Simulation summary

Formula & Symmetry & Case & Method & Result \\
\hline
orthorhombic Ni$_{3}$Ir$_{3}$Zr$_{2}$ & Pmmm, No. 47 & - & MACE-MPA-0 (machine-learned potential) & formation enthalpy -0.6 eV/atom \\
tetragonal InAlAu$_{2}$Hf$_{4}$ & P4/nmm, No. 129 & 2/2 superlattice & r2SCAN meta-GGA & DOS within ~0.4 eV of E$_{F}$ 0.762 states/eV per atom \\
HfCu & P4/nmm & - & rSCAN & DOS within ~0.4 eV of E$_{F}$ 0.500 states/eV per atom \\
tetragonal TiZrBa$_{2}$O$_{6}$ & P4mm, No. 99 & 1/1 superlattice & GGA-PBEsol & V/N 14 Å3/atom \\